{"formula": "ordered Ba0.5Sr0.5O", "sg": "R-3m", "case": "P2/m order", "xc": "rigid-ion Morse (force field)", "cell volume per atom [Å³/atom]": 18.8}
{"formula": "MoSSe", "case": "sheet, +1.5% uniaxial strain in its plane, at right angles to a shortest lattice vector", "xc": "Stillinger-Weber (force field)", "strain energy [meV/atom]": 1.990, "in-plane uniaxial stress (+ tensile, − compressive) [N/m]": 1.415}